Task: estimate the r2SCAN result for a (10-10)-oriented Ni3Sn-type Ti₃In surface (10.1 Å film).
Answer: mean nearest-neighbour (NN) spacing 2.892 angstrom, film thickness t from the outermost nuclear positions 8.631 angstrom and shortest interatomic distance 2.852 angstrom

Q: What does r2SCAN give for the (100) surface of TiNi8 in I4/mmm (3.7 Å film)?
A: The mean nearest-neighbour (NN) spacing is 2.366 angstrom, the film thickness t from the outermost nuclear positions is 2.377 angstrom and the shortest interatomic distance is 2.242 angstrom.

Q: What does HSE06 give for a (100)-oriented orthorhombic MgHg₂Se₃ surface in Imm2, #44 (10.8 Å film)?
A: The mean nearest-neighbour (NN) spacing is 2.578 angstrom, the film thickness t from the outermost nuclear positions is 9.083 angstrom and the shortest interatomic distance is 2.513 angstrom.

Task: estimate the r2SCAN result for a (010)-oriented monoclinic Sr₂Ir₂Sn surface in C2/c, #15 (9.1 Å film).
Answer: mean nearest-neighbour (NN) spacing 2.724 angstrom, film thickness t from the outermost nuclear positions 7.740 angstrom and shortest interatomic distance 2.459 angstrom

Q: What does r2SCAN give for a (11-20)-oriented rhombohedral ZrInSeS surface in R3m, #160 (7.2 Å film)?
A: The mean nearest-neighbour (NN) spacing is 2.573 angstrom, the film thickness t from the outermost nuclear positions is 6.316 angstrom and the shortest interatomic distance is 2.433 angstrom.

Q: What does r2SCAN give for the (100) surface of BaIr2GaSn in P4/nmm (4.4 Å film)?
A: The mean nearest-neighbour (NN) spacing is 2.597 angstrom, the film thickness t from the outermost nuclear positions is 2.900 angstrom and the shortest interatomic distance is 2.389 angstrom.

Q: What does r2SCAN give for the (110) surface of Ru2IrSi3 in P4/mmm (10.4 Å film)?
A: The mean nearest-neighbour (NN) spacing is 2.451 angstrom, the film thickness t from the outermost nuclear positions is 8.488 angstrom and the shortest interatomic distance is 2.367 angstrom.

Task: estimate the r2SCAN result for a (100)-oriented tetragonal HfRhNiZn surface in I-4m2, #119 (8.1 Å film).
Answer: mean nearest-neighbour (NN) spacing 2.591 angstrom, film thickness t from the outermost nuclear positions 6.420 angstrom and shortest interatomic distance 2.526 angstrom

Task: estimate the PBEsol result for a (100) film of TiMo₂Al₂ (about 10 Å thick (on the ordered crystal's own axes), with Co for the outermost Al).
Answer: mean nearest-neighbour (NN) spacing 2.499 angstrom, separation of the outermost nuclei along the surface normal 8.471 angstrom and separation between a replacement atom and the closest atom in the rest of the thin film 2.364 angstrom

Q: What does PBEsol give for a (010) film of TaPd₆Cu₅ (about 12 Å thick ({110} on the underlying tetragonal axes), with Ni for the outermost Cu)?
A: The mean nearest-neighbour (NN) spacing is 2.559 angstrom, the separation of the outermost nuclei along the surface normal is 9.729 angstrom and the separation between a replacement atom and the closest atom in the rest of the thin film is 2.497 angstrom.

Q: What does r2SCAN give for a (100)-oriented tetragonal CaRh₂GaSi surface in P4/nmm, #129 (6.2 Å film)?
A: The mean nearest-neighbour (NN) spacing is 2.501 angstrom, the film thickness t from the outermost nuclear positions is 4.329 angstrom and the shortest interatomic distance is 2.311 angstrom.

Q: What does PBEsol give for a (10-10)-oriented hexagonal MnFeSi surface in P-62m, #189 (21.8 Å film)?
A: The mean nearest-neighbour (NN) spacing is 2.333 angstrom, the film thickness t from the outermost nuclear positions is 20.49 angstrom and the shortest interatomic distance is 2.245 angstrom.

Task: estimate the r2SCAN result for a (100)-oriented orthorhombic CsRbPdSe₂ surface in Imm2, #44 (15.3 Å film).
Answer: mean nearest-neighbour (NN) spacing 2.843 angstrom, film thickness t from the outermost nuclear positions 14.36 angstrom and shortest interatomic distance 2.360 angstrom

Q: What does r2SCAN give for a (010)-oriented monoclinic LaN₂ surface in C2/c, #15 (6.1 Å film)?
A: The mean nearest-neighbour (NN) spacing is 1.670 angstrom, the film thickness t from the outermost nuclear positions is 4.941 angstrom and the shortest interatomic distance is 1.252 angstrom.

Task: estimate the HSE06 result for a (10-10)-oriented hexagonal Ca₃STe₂ surface in P6₃/mmc, #194 (11.0 Å film).
Answer: mean nearest-neighbour (NN) spacing 2.931 angstrom, film thickness t from the outermost nuclear positions 10.78 angstrom and shortest interatomic distance 2.770 angstrom

Q: What does rVV10 give for a sheet of tetragonal NpOI in P4/nmm, #129 (3 layers)?
A: The mean nearest-neighbour (NN) spacing is 2.703 angstrom, the separation of the outermost nuclei along the surface normal is 24.28 angstrom and the average layer spacing d_avg is 9.102 angstrom.

Q: What does r2SCAN give for the (11-20) surface of Sc4PtCu2Al in R-3m (11.5 Å film)?
A: The mean nearest-neighbour (NN) spacing is 2.711 angstrom, the film thickness t from the outermost nuclear positions is 9.495 angstrom and the shortest interatomic distance is 2.572 angstrom.

Q: What does HSE06 give for a (100)-oriented tetragonal AgCuAl₂Te₄ surface in I-42m, #121 (12.1 Å film)?
A: The mean nearest-neighbour (NN) spacing is 2.580 angstrom, the film thickness t from the outermost nuclear positions is 12.65 angstrom and the shortest interatomic distance is 2.424 angstrom.

Task: estimate the HSE06 result for the (100) surface of HfTiS4 in P21 (17.4 Å film).
Answer: mean nearest-neighbour (NN) spacing 2.402 angstrom, film thickness t from the outermost nuclear positions 16.82 angstrom and shortest interatomic distance 2.219 angstrom

Task: estimate the r2SCAN result for a (0001)-oriented hexagonal TaSn₂ surface in P6₂22, #180 (7.4 Å film).
Answer: mean nearest-neighbour (NN) spacing 2.844 angstrom, film thickness t from the outermost nuclear positions 5.332 angstrom and shortest interatomic distance 2.742 angstrom

Q: What does r2SCAN give for a (100)-oriented tetragonal Ta₄AlSi surface in I422, #97 (9.3 Å film)?
A: The mean nearest-neighbour (NN) spacing is 2.588 angstrom, the film thickness t from the outermost nuclear positions is 7.413 angstrom and the shortest interatomic distance is 2.534 angstrom.

Task: estimate the r2SCAN result for a (100)-oriented tetragonal CuZn₂Al surface in I4/mmm, #139 (3.8 Å film).
Answer: mean nearest-neighbour (NN) spacing 2.532 angstrom, film thickness t from the outermost nuclear positions 2.220 angstrom and shortest interatomic distance 2.506 angstrom

Q: What does r2SCAN give for a (11-20)-oriented rhombohedral Ni₂CuAl₄ surface in R-3m, #166 (10.1 Å film)?
A: The mean nearest-neighbour (NN) spacing is 2.417 angstrom, the film thickness t from the outermost nuclear positions is 8.278 angstrom and the shortest interatomic distance is 2.341 angstrom.

Task: estimate the HSE06 result for a (010)-oriented orthorhombic ordered Sc₀.₆Ga₀.₄N surface in Immm, #71 (6.7 Å film).
Answer: mean nearest-neighbour (NN) spacing 2.147 angstrom, film thickness t from the outermost nuclear positions 4.471 angstrom and shortest interatomic distance 2.088 angstrom